Computed values

When HfZrAg2Ge4 [P4mm] is calculated with DFT (r2SCAN), the mean Bader charge on hafnium atoms is 1.55 e, the mean Bader charge on zirconium atoms is 1.51 e, the mean Bader charge on silver atoms is -0.21 e and the mean Bader charge on germanium atoms is -0.66 e.
When CaMn4Ga8 [I4/mmm] is calculated with DFT (r2SCAN), the mean Bader charge on calcium atoms is 1.36 e, the mean Bader charge on manganese atoms is 0.24 e and the mean Bader charge on gallium atoms is -0.29 e.